Calculated properties

hybrid DFT (HSE06) run on wurtzite CdS (space group P63mc), +1.5% shear strain between [0001] and [11-20] finished: calculated band gap = 2.2 eV; vs expt.: unstrained CdS (P63mc): band gap = 2.4 eV (295 K)